Ta2O5 (tantalum pentoxide) (space group #25), +2% biaxial (001) strain at constant perpendicular cell length by DFT-PBE => electron effective mass 0.57 mₑ
PbZrO3 (space group Pm-3m) by DFT-PBE => electron effective mass 0.28 mₑ
ordered InGa0.5Al0.5O3 (space group #146), ε_biax = -0.8% in the (0001) plane by DFT-PBE => electron effective mass 0.22 mₑ
ordered Mg0.5Cd0.5In2O4 (space group #216) by DFT-PBE => electron effective mass 0.20 mₑ
LaYAl2O6 (space group I-42m), -3.6% uniaxial strain along [100] by DFT-PBE => electron effective mass 0.62 mₑ
GaS (space group P-6m2), on the lattice of GaSe by PBE+D3 => electron effective mass 0.18 mₑ
Ge1 O4 Ti1 (space group #173), cell parameters taken from GeSiO4 by DFT-PBEsol (remark: doubtful) => electron effective mass 9.18 mₑ
ordered Hf0.5Zr0.5GeO4 (space group #82), ε_biax = -3% in the (001) plane by DFT-PBEsol (remark: doubtful) => electron effective mass 0.81 mₑ